DFT results

Q: What does the study of a defect in HSE06 (on r²SCAN+rVV10's structures) give for H at an interstitial site (H_i) in BaCu2Te2 (space group Pnma)?
A: The defect's donor level by HSE06, below the conduction-band bottom is 1.11 eV, the defect's acceptor level by HSE06, above the valence-band top is 0.20 eV and the defect's deepest level by HSE06, from the nearer band edge is 0.20 eV.

Task: estimate the HSE06+D3 result for chalcopyrite AlCuTe2.
Answer: calculated band gap 2.27 eV
As measured, it has a band gap of 2.06 eV (approximate).